First-principles data

[optB88-vdW//rev-vdW-DF2] dissociation of adsorbed AlHCl into adsorbed AlCl and H on the Al/Sc-terminated Al3Sc(111) surface (remark: the same calculation in rev-vdW-DF2 missed its lab check): activation barrier from the adsorbed reactant = 0.46 eV